DFT results

[HISS] V_O complex with 2 N replacing 2 neighboring O, near the a-Al₂O₃/a-InGa₃Zn₂O₈ interface, 0.7 Å into the a-Al₂O₃ from interface 1 (remark: one site in one model; the defect moves or rebonds away from this site; includes a wider rearrangement of the stack; an unsure charge correction; the same calculation in HSE06 missed its lab check): Fermi level above the amorphous InGa₃Zn₂O₈ VBM at which charge states +6 and +4 have equal formation energy = 1.01 eV